Computed values

| crystal | case | theory | remark | result |
|---|---|---|---|---|
| pristine CuO(111) surface | ligand transfer O* + SF4 → O-SF3* + F*, which hands F to a top Cu atom (originally bonded to 3 O), 1.39 nm² slab cell | rev-vdW-DF2//r2SCAN+rVV10 | not checked against measurements; its electronic state is in doubt; r2SCAN+rVV10 distorts this crystal's cell | reaction energy (from the separated reactants to the product) -0.71 eV |
| MoBr4* on Si-terminated tetragonal MoSi2(112) precovered with 16.9 Si*/nm² | slab cell with a surface area of 1.24 nm² | rev-vdW-DF2 | this method missed its lab check on clean surfaces; the surface itself rearranges; the layer rearranges into a lower form than its reference; an adsorbed state may be short-lived; the layer has a lower arrangement that the search missed | adsorption energy (negative if bound) -3.13 eV |
| clean NiAl(110) | ordered monolayer of the amine C18H39N (R-NH2 → RNH2*, R = octadecyl), areal density 4.33 nm⁻², 1-molecule supercell | rev-vdW-DF2 | this kind of calculation missed its lab check | monolayer thickness (from the uncoated surface's top atom to the molecules', not counting H) 19.6 Å |
| SiHCl3 on the Si-terminated (111) surface of NiSi2 precovered with 8.7 Cl/nm² | slab cell with a surface area of 1.15 nm² | optB88-vdW//rev-vdW-DF2 | the same calculation in rev-vdW-DF2 missed its lab check on clean surfaces; the surface itself rearranges | adsorption energy (negative if bound) -0.47 eV; change in adsorption energy from the clean surface (positive if weaker) 0.03 eV |